First-principles data

Al$_2$PtPdLaAg (P2/m, No. 10), superlattice, 1/1 stacking by DFT-PBEsol -> volume 19 Å^3/atom
BaSrMgZnN (Pmm2), 2 + 2 superlattice by DFT-HSE06 -> volume 26 Å^3/atom
AlInGa2As4 (Pc), 2 + 2 superlattice by CHGNet 0.3.0 (machine-learned potential) -> volume 25 Å^3/atom
gallium vanadate (I-4, No. 82) by DFT-r2SCAN -> volume 20 Å^3/atom
Mo$_3$Ta (Immm, No. 71) by EAM (force field) -> volume 16 Å^3/atom
FePrGe$_3$ (I4mm, No. 107) by DFT-PBEsol -> volume 18 Å^3/atom
SnPb$_5$Se$_6$ (P4/mmm, No. 123) by r2SCAN+rVV10+SOC -> volume 28 Å^3/atom
CuNb$_5$ (Cmmm, No. 65) by PET-MAD-S 1.6 (machine-learned potential) -> volume 17 Å^3/atom